Simulation summary

Crystal, Space group, Case, Functional, Result
antiperovskite Cr3PtN, -, spins alternating (111) planes, PBE, DOS near E_F (about ±0.4 eV) 1.104 states/eV per atom; largest on-site spin moment 1.201 Bohr magnetons; E − E(FM start) -47.64 meV per Cr atom
Zn2Cd3Sn3O8, P4mm, at 2 GPa, vdW-DF-cx, calculated energy band gap 0.00 eV